When MoTe₂ (C2/m) is calculated with r2SCAN+rVV10, the interband ε2 (0.5 eV) is 12, the interband ε2 (0.75 eV) is 11, the interband ε2 (1 eV) is 10, the interband ε2 (1.25 eV) is 9.6, the interband ε2 (1.5 eV) is 8.0 and the interband ε2 (2 eV) is 9.8.